With harmonic transition-state theory on r²SCAN+rVV10//rev-vdW-DF2, we obtain for AlH(CH3)2(a) → AlH(CH3)(a) + CH3(a) on Al-terminated Al3Ta(110) with 3.6 adsorbed N(CH3)2 per nm² (1.4 nm² cell) (remark: the same calculation in rev-vdW-DF2 missed its lab check on clean surfaces' barriers; the layer rearranges into a higher form than its reference, and a lower one may exist; any barrier to entering the layer is left out; only an estimate, as no saddle converged) a log₁₀ of the reaction probability per gas-surface collision at 300 °C, without blocking by the layer of 0.0.